{"compound": "Sc4Ti2C5", "space_group": "#12", "method": "r2SCAN meta-GGA", "mass density [g/cm3]": 3.82, "energy above the convex hull of competing phases [meV/atom]": 66, "energy of cohesion [eV per atom]": 6.48, "N(E_F) [per eV per atom]": 0.11}
{"compound": "FeWO4", "space_group": "Cmmm", "method": "r2SCAN+U", "mass density [g/cm3]": 7.67, "energy above the convex hull of competing phases [meV/atom]": 79, "measured": "FeWO4 (P2/c): density 7.5 g/cm³"}
{"compound": "NbAsO4", "space_group": "#14", "method": "r2SCAN meta-GGA", "mass density [g/cm3]": 4.70, "energy above the convex hull of competing phases [meV/atom]": 30, "energy of cohesion [eV per atom]": 5.63}
{"compound": "RuZn3", "space_group": "#221", "method": "r2SCAN meta-GGA", "mass density [g/cm3]": 9.24, "energy of cohesion [eV per atom]": 2.85, "N(E_F) [per eV per atom]": 0.331}
{"compound": "SrAs2O6", "space_group": "#162", "method": "r2SCAN meta-GGA", "mass density [g/cm3]": 4.93, "energy above the convex hull of competing phases [meV/atom]": -93, "energy of cohesion [eV per atom]": 4.66}
{"compound": "SiAs4Te7", "space_group": "#164", "method": "r2SCAN+D4", "mass density [g/cm3]": 6.14, "energy above the convex hull of competing phases [meV/atom]": 80}
{"compound": "HfCu2Si2", "space_group": "I4/mmm", "method": "MS2", "mass density [g/cm3]": 8.69, "N(E_F) [per eV per atom]": 0.22}
{"compound": "tenorite (CuO)", "method": "r2SCAN+U+rVV10", "mass density [g/cm3]": 6.42, "measured": "density 6.45 g/cm³ (298 K)"}
{"compound": "Pd3Be16Zn5", "space_group": "#215", "method": "revTPSS", "mass density [g/cm3]": 5.67, "N(E_F) [per eV per atom]": 0.13}
{"compound": "ordered PbZr0.4Ti0.6O3", "space_group": "#25", "method": "r2SCAN meta-GGA", "mass density [g/cm3]": 7.76, "energy above the convex hull of competing phases [meV/atom]": 27, "energy of cohesion [eV per atom]": 5.88}
{"compound": "TaNi5Pb2", "space_group": "I4/mmm", "method": "r2SCAN meta-GGA", "mass density [g/cm3]": 10.91, "energy of cohesion [eV per atom]": 4.72, "N(E_F) [per eV per atom]": 0.428}
{"compound": "Ti2Si", "space_group": "#180", "method": "r2SCAN meta-GGA", "mass density [g/cm3]": 4.41, "energy above the convex hull of competing phases [meV/atom]": 19, "energy of cohesion [eV per atom]": 5.37, "N(E_F) [per eV per atom]": 0.46}